We ran r2SCAN+rVV10 on the etch step (*N)2(*NH)SiF + HCl(g) + NH3(g) → (*N)2SiClF···*NH2 + NH3(g) (HCl adding across the Si-N back bond (to *NH), with NH3 as the proton's relay) on NH2/NH-terminated β-Si3N4(0001) (6.0 NH2/nm², 6.0 NH/nm²) (A_cell = 1.50 nm²) (remark: a proton is already shared or passed in the adsorbed state; the saddle covers only a later part of the step) and found that its ZPE correction to Ea (adsorbed state → TS) is -0.10 eV.
When the etch step (*O)SiF3 + HF(g) + H2O(g) → *OH + H2O(g) + SiF4(g) (HF breaking the last Si-O back bond, with H2O as the proton's relay) on α-cristobalite SiO2(101) with 4.9 single silanols per nm² (1.63 nm² cell) is calculated with r2SCAN+rVV10 (remark: the saddle covers only a later part of the step; the saddle covers only part of the step), the ZPE correction to Ea (adsorbed state → TS) is 0.03 eV and the transition-state ZPVE relative to that of the separated reactants is 0.22 eV.
We ran r2SCAN+rVV10 on the etch step (*Si)(*SiH)2Si• + SF4(g) → (*Si)(*SiH)2SiF + SF3(g) (the dangling bond taking F from SF4) on Si(110), with one H on each top Si atom (1.25 nm² cell) and found that its ZPE correction to Ea (adsorbed state → TS) is -0.04 eV, its transition-state ZPVE relative to that of the separated reactants is -0.03 eV and its ΔZPE_ads (before reaction) is 0.01 eV.
When the reaction F* + H* → HF(g) (recombinative desorption) at two top atoms that face each other across a trough (Si-F and Ge-H) on otherwise H-saturated Si(110) (in-plane supercell area 1.25 nm²) is calculated with r2SCAN+rVV10 (remark: the saddle may be that of another motion), the ZPE correction to the barrier is 0.00 eV.